Simulation summary

Q: What does r2SCAN + T-matrix and Boltzmann transport give for substitutional W on the In site (W(In)) in bixbyite indium oxide (indium site of C2 point symmetry, charge q = +3, scattering from mobile carriers omitted, [defect] = 1 × 10²⁶ m⁻³, temperature 300 K, relaxation-time approx.) (remark: this method missed its lab check on dopants that give free carriers; the defect's scattering is probably a little low)?
A: The phonon frequency (below which 50% of the heat is carried) is 1.2 THz and the phonon mean free path (below which 50% of the heat is carried) is 170 nm.